First-principles data

formula & space group & case & theory & mean surface energy [J/m²] & mean tensile surface stress averaged over directions [N/m] \\
\hline
In2NiY6 & P-62m & (11-20) facet, Y termination above 2 Y and, on the other side, 2 Y termination above NiIn2 & r2SCAN & 1.02 & 0.9 \\
Ni7Co & P-6m2 & (10-10) facet, 2 Ni termination above CoNi and, on the other side, 2 Ni termination above 2 Ni and CoNi & r2SCAN & 2.20 & 1.6 \\